Task: estimate the HSE06 ΔSCF on r2SCAN geometries result for a Zn atom (neighbours O at 1.98, 2.04, 2.05 and 2.07 Å; nearest metal Ga at 2.86 Å; 2.27 Å from the defect) at an O vacancy (charge +2; the missing O was bonded to 1 In, 1 Ga and 2 Zn; nearest metals Zn at 2.1 Å, Zn at 2.3 Å, In at 2.4 Å, Ga at 2.4 Å and Zn at 3.3 Å) in amorphous In-Ga-Zn-O (In:Ga:Zn = 2:1:3) (remark: not checked against measurements; a learned potential made the glass; without the cell's charged background, about 0.2 eV higher per unit of positive charge).
Answer: XPS chemical shift ΔE_b of the Zn 2p level relative to its mean in the defect-free film 0.65 eV

Q: What does HSE06 ΔSCF on r2SCAN geometries give for a Zn atom (neighbours O at 1.98, 2.05 and 2.16 Å; H at 1.67 Å; nearest metal Zn at 2.85 Å; 1.67 Å from the defect) at interstitial H (charge -1; as H on metal; nearest metals Zn at 1.7 Å, Zn at 1.7 Å, Zn at 2.2 Å, Zn at 2.8 Å and Zn at 3.4 Å) in gallium zinc oxide (amorphous, 1 Ga per 5 Zn) (remark: not checked against measurements; a learned potential made the glass; usually not the lowest form at this charge; without the cell's charged background, about 0.2 eV higher per unit of positive charge)?
A: The XPS chemical shift ΔE_b of the Zn 2p level relative to its mean in the defect-free film is 0.15 eV.